{"formula": "α-AlF3(01-12) at its fivefold site", "case": "reaction Al* + 3 F* + PEt3(g) → Al vacancy + AlF3(PEt3)(g) at a top Al atom (originally bonded to 5 F), 1.92 nm² cell", "xc": "ωB97M-V//r2SCAN+rVV10", "remark": "not checked against measurements", "overall reaction energy per atom removed [eV]": 3.82}